CaLaGe3 [Cmcm] by DFT (r2SCAN) => net spin moment 0.0 μ_B/atom
La6Sn3N2 [I4/mmm] by hybrid DFT (HSE06) => net spin moment 0.0 μ_B/atom
TiNb2C2 [R-3m] by DFT (r2SCAN) => net spin moment 0.0 μ_B/atom
Sb3TeSe2 [P-3m1] by r2SCAN+rVV10 => net spin moment 0.0 μ_B/atom
olivine-type LiScGeO4 by DFT (r2SCAN) => net spin moment 0.0 μ_B/atom
AlNbO4 (aluminium niobate) [Cmmm] by hybrid DFT (HSE06) => net spin moment 0.0 μ_B/atom
NdCu4Be [P-6m2] by DFT (r2SCAN) (remark: 4f moments left out) => net spin moment 0.0 μ_B/atom
ScInS3 [I4_1/amd] by DFT (r2SCAN) => net spin moment 0.0 μ_B/atom
CsBr3 [Pnma] by DFT (r2SCAN) => net spin moment 0.0 μ_B/atom
ZrRh2Cu [P4/mmm] by DFT (r2SCAN) => net spin moment 0.0 μ_B/atom
K2PdC2 [P-3m1] by DFT (r2SCAN) => net spin moment 0.0 μ_B/atom
Hf5Bi4 [P63/mcm] by DFT (r2SCAN) => net spin moment 0.0 μ_B/atom